DFT results

Calculations on Al$_{2}$AsSb (space group R3m) with PBEsol (remark: without LO-TO splitting) yield a highest phonon wavenumber at q = 0 (without LO–TO splitting) of 355 1/cm.